thermal ALD of ZrSi2 on Si-terminated ZrSi2(021) (axes c < a < b) from ZrCp2Cl2, then SiH3CH3 (doses: 10 Pa for 2 s then 100 Pa for 10 s, with 5 s purges) was studied in a mean-field microkinetic model on RPBE//rev-vdW-DF2 (worse than guessing on published processes) (remark: this model missed its lab check; the model has no sink for the precursor's carbon, so any that stays limits growth; no growth of ZrSi2, with solid C favoured; that may be false, as this functional puts deposition too far uphill), where its net Si growth per cycle at 400 °C equals 0.00 atoms/nm² and its net Zr growth per cycle at 400 °C equals 0.00 atoms/nm².
thermal ALD of TiSi2 on Si-terminated C49-TiSi2(021) (axes a < c < b) from Ti(N(CH3)2)2Cl2, then SiH4 (doses: 10 Pa for 2 s then 100 Pa for 10 s, with 5 s purges) was studied in a mean-field microkinetic model on rev-vdW-DF2 (worse than guessing on published processes) (remark: this model missed its lab check; growth from the precursor alone may be false; the model has no sink for the precursor's carbon, so any that stays limits growth; some by-products' volatility is assumed; no growth of TiSi2, with solid Si3N4 favoured; that may be false, as this functional puts deposition too far uphill; the precursor alone deposits more if its residues can form a compound; not yet steady), where its net Si growth per cycle at 300 °C equals 0.082 atoms/nm² and its net Ti growth per cycle at 300 °C equals 0.041 atoms/nm².
thermal ALD of TaSi2 on Si-terminated TaSi2(10-12) from TaH3Cp2, then SiH4 (doses: 10 Pa for 2 s then 100 Pa for 10 s, with 5 s purges) was studied in a mean-field microkinetic model on RPBE//rev-vdW-DF2 (worse than guessing on published processes) (remark: this model missed its lab check; the model has no sink for the precursor's carbon, so any that stays limits growth; saturation is unsure, as dense layers rebuild the surface; no growth of TaSi2; that may be false, as this functional puts deposition too far uphill), where its net Si growth per cycle at 100 °C equals 0.00 atoms/nm², its net Ta growth per cycle at 100 °C equals 0.00 atoms/nm², its net Si growth per cycle at 200 °C equals 0.00 atoms/nm², its net Ta growth per cycle at 200 °C equals 0.00 atoms/nm², its net Si growth per cycle at 300 °C equals 0.00 atoms/nm² and its net Ta growth per cycle at 300 °C equals 0.00 atoms/nm².
thermal ALD of Ti$_5$Si$_3$ on Si/Ti-terminated Ti$_5$Si$_3$(0001) using TiF$_4$, SiHCl$_3$ and H$_2$ in sequence (doses: 10 Pa for 2 s then 100 Pa for 10 s then 100 Pa for 10 s, with 5 s purges) was studied in a mean-field microkinetic model on optB88-vdW//rev-vdW-DF2 (worse than guessing on published processes) (remark: this model missed its lab check; some by-products' volatility is assumed; etching; that may be false, as this functional puts deposition too far uphill; the amount may depend on the film's assumed reach), where its net Si growth per cycle at 300 °C equals -5.6 atoms/nm², its net Ti growth per cycle at 300 °C equals -9.4 atoms/nm², its net Si growth per cycle at 400 °C equals -5.6 atoms/nm² and its net Ti growth per cycle at 400 °C equals -9.4 atoms/nm².
thermal ALD of TiSi on Si-terminated TiSi(210) (axes b < c < a) from Ti(C6H6)2, then SiHCl3, then H2 (doses: 10 Pa for 2 s then 100 Pa for 10 s then 100 Pa for 10 s, with 5 s purges) was studied in a mean-field microkinetic model on optB88-vdW//rev-vdW-DF2 (worse than guessing on published processes) (remark: this model missed its lab check; the model has no sink for the precursor's carbon, so any that stays limits growth; some by-products' volatility is assumed; no growth of TiSi, with solid TiC favoured; that may be false, as this functional puts deposition too far uphill), where its net Si growth per cycle at 200 °C equals 0.00 atoms/nm² and its net Ti growth per cycle at 200 °C equals 0.00 atoms/nm².